Simulation summary

At the GGA-PBE level, HoIr (space group Pm-3m) (remark: 4f moments left out) shows a total magnetic moment per atom of 0.00 μ_B/atom. At the r²SCAN level, K3Cr4S8 (space group R-3m) shows a total magnetic moment per atom of 0.73 μ_B/atom. At the vdW-DF3-opt2 level, Hg2TiI6 (space group R-3) shows a total magnetic moment per atom of 0.00 μ_B/atom. According to r2SCAN+rVV10, Na3SrNbO5 (space group C2/m) has a total magnetic moment per atom of 0.00 μ_B/atom. According to r2SCAN+U, Li3Cr3VO8 (space group C2/m) has a total magnetic moment per atom of 0.13 μ_B/atom. According to r2SCAN+U, FeGa2O4 (space group Imma) has a total magnetic moment per atom of 0.00 μ_B/atom. At the r²SCAN level, Sc2OsIr (space group P4/mmm) shows a total magnetic moment per atom of 0.00 μ_B/atom. At the r2SCAN+rVV10 level, KSnCl3 (potassium trichlorostannate) (space group Pnma) shows a total magnetic moment per atom of 0.00 μ_B/atom.